Simulation summary

Task: estimate the r²SCAN+rVV10 result for BaTh4Pt5 (Cmcm, #63).
Answer: magnetization M 0.00 μB per atom

Q: What does r²SCAN+rVV10 give for HfAsSe (P4/nmm, #129)?
A: The magnetization M is 0.00 μB per atom.

Q: What does r²SCAN+rVV10 give for SnGeTe2 (R3m)?
A: The magnetization M is 0.00 μB per atom.

Q: What does r2SCAN give for RhSbP (P21/c)?
A: The magnetization M is 0.00 μB per atom.

Task: estimate the r2SCAN result for orthorhombic perovskite calcium zirconate.
Answer: magnetization M 0.00 μB per atom

Task: estimate the r2SCAN result for KBi2CuS4 (Cmc21).
Answer: magnetization M 0.00 μB per atom

Task: estimate the r2SCAN result for LiAlSnO4 (Imma, #74).
Answer: magnetization M 0.00 μB per atom

Q: What does r²SCAN+rVV10 give for gallium monochloride (C2/m, #12)?
A: The magnetization M is 0.00 μB per atom.

Q: What does vdW-DF3-opt2 give for SnGeS2 (P21/m, #11)?
A: The magnetization M is 0.00 μB per atom.

Task: estimate the r2SCAN result for RuOs3B4 (P-6m2, #187).
Answer: magnetization M 0.00 μB per atom

Q: What does r²SCAN+rVV10 give for CuFe2S6 (P21/c, #14)?
A: The magnetization M is 0.00 μB per atom.

Task: estimate the r2SCAN result for maleevite (BaSi2B2O8).
Answer: magnetization M 0.00 μB per atom